Calculated properties

compound  space group  system  theory  remark  result
Ir6 Ta1 W1  P4/mmm  neutral antisite tantalum on the iridium sublattice (site 1 of 2), simulation box of 32 atoms  r2SCAN  -  density of states within about 0.4 eV of the Fermi level 0.430 states/eV per atom
Ag1 Au1  P-3m1  neutral antisite gold on the silver sublattice, simulation box of 36 atoms  r2SCAN  doubtful  density of states within about 0.4 eV of the Fermi level 0.322 states/eV per atom
Fe1 Hf4 Pt1  P4/mcc  osmium at the iron position, 1 of 4 replaced  r2SCAN  -  density of states within about 0.4 eV of the Fermi level 0.938 states/eV per atom
W4Ag  I4/m  Au substituting for Ag, 1 in 5  r2SCAN  -  density of states within about 0.4 eV of the Fermi level 0.730 states/eV per atom
Zr3Pt5  P4/mmm  Ti substituting for Zr (14-fold site), 1 in 12  HSE06  -  density of states within about 0.4 eV of the Fermi level 0.354 states/eV per atom
As3 Sc4 Te1  Cmmm  iodine at the tellurium position, 1 of 4 replaced  r2SCAN+D3(BJ)-ATM+SOC  -  density of states within about 0.4 eV of the Fermi level 0.331 states/eV per atom
As1 Mg1 Ru1  Pnma  neutral arsenic interstitial, simulation box of 24 atoms  HSE06  -  density of states within about 0.4 eV of the Fermi level 0.247 states/eV per atom
Co2 P2 Ti1  P-3m1  iron at the cobalt position, doped with 25% iron  vdW-DF2  -  density of states within about 0.4 eV of the Fermi level 0.914 states/eV per atom
Ir2 La1 O2 P2 Y1  P4mm  sulfur at the phosphorus position (site 1 of 2), 1 of 8 replaced  HLE17  -  density of states within about 0.4 eV of the Fermi level 0.335 states/eV per atom
Ir4 Mg3 Ta1  P4/mmm  -  PBEsol  -  density of states within about 0.4 eV of the Fermi level 0.253 states/eV per atom
Ba2Ti5O9  P4/mmm  neutral Ti vacancy (6-fold site), 32-atom cell  r2SCAN+D3(BJ)-ATM  -  density of states within about 0.4 eV of the Fermi level 0.297 states/eV per atom
Ag2 Ni1 Zn5  I4/mmm  -  PBEsol  -  density of states within about 0.4 eV of the Fermi level 0.276 states/eV per atom
Hf1 Ni3 Pt4  C2/m  aluminum at the nickel position (next to 4 Ni and 8 Pt), 1 of 12 replaced  PBEsol  doubtful: it relaxed to a cell whose proportions differ from the given one's by over 8%  density of states within about 0.4 eV of the Fermi level 1.054 states/eV per atom; spin polarisation near the Fermi level -17.96 %; net spin moment of the cell 3.566 μB; largest spin moment on one atom 0.417 μB
niobium(II) sulfide  P3m1  lead at the niobium position, 1 of 18 replaced  vdW-DF3-opt2  -  density of states within about 0.4 eV of the Fermi level 0.638 states/eV per atom
K1 O6 Ti3  P21/m  -  HSE06  -  density of states within about 0.4 eV of the Fermi level 0.091 states/eV per atom; spin polarisation near the Fermi level 85.80 %; largest spin moment on one atom 0.418 μB
Y2Ir6Al3B  P-6m2  -  PBEsol  -  density of states within about 0.4 eV of the Fermi level 0.503 states/eV per atom; highest zone-centre vibration of the computed cell 550.0 cm⁻¹
Mg8YAg4  C2/m  neutral Mg vacancy (14-fold site), 26-atom cell  r2SCAN  -  density of states within about 0.4 eV of the Fermi level 0.469 states/eV per atom
CsCl-type RhIn  -  bismuth at the rhodium position, 1 of 16 replaced  r2SCAN  -  density of states within about 0.4 eV of the Fermi level 0.495 states/eV per atom
Fe2ZnAl  I4/mmm  neutral Fe-on-Al antisite, 36-atom cell  r2SCAN  -  density of states within about 0.4 eV of the Fermi level 0.506 states/eV per atom; spin polarisation near the Fermi level -36.97 %; net spin moment of the cell 47.87 μB; largest spin moment on one atom 2.883 μB
Co4 Cu1 Ta1  F-43m  -  r2SCAN-L  -  density of states within about 0.4 eV of the Fermi level 1.110 states/eV per atom; spin polarisation near the Fermi level -47.48 %; largest spin moment on one atom 1.168 μB
AlB2-type yttrium diboride  -  rhenium at the yttrium position, 1 of 18 replaced  MS1  -  density of states within about 0.4 eV of the Fermi level 0.269 states/eV per atom
In2 Ir5 Sn5  I4mm  -  HISS  doubtful: the average over energy may be far from the value at the Fermi level itself, and can even change the other way  density of states within about 0.4 eV of the Fermi level 0.313 states/eV per atom
C1 Mg1 Y3  Pm-3m  -  r2SCAN+SOC  -  density of states within about 0.4 eV of the Fermi level 0.912 states/eV per atom
K3 S4 W1  I-43m  -  HISS  -  density of states within about 0.4 eV of the Fermi level 0.520 states/eV per atom